Calculated properties

* Bi4Ti3O12 [Aea2]: r²SCAN+SOC valence spin splitting 0.00 meV, conduction spin splitting 0.00 meV, conduction spin splitting coefficient α 0.10 eV Å
* Rb2NaScF6 [Fm-3m]: r²SCAN+SOC valence spin splitting 0.00 meV, valence spin splitting coefficient α 0.00 eV Å, conduction split off energy 0.024 eV, conduction spin splitting 0.00 meV, conduction spin splitting coefficient α 0.00 eV Å
* Li2ZrGeSe4 [P2/m]: r²SCAN+SOC valence spin splitting 0.00 meV, valence spin splitting coefficient α 0.00 eV Å, conduction spin splitting 0.00 meV, conduction spin splitting coefficient α 0.00 eV Å
* Tl$_{2}$U$_{3}$O$_{8}$(IO$_{3}$)$_{4}$ [P$\bar{1}$, #2]: r²SCAN+SOC valence spin splitting 0.00 meV, valence spin splitting coefficient α 0.00 eV Å, conduction spin splitting 0.00 meV, conduction spin splitting coefficient α 0.00 eV Å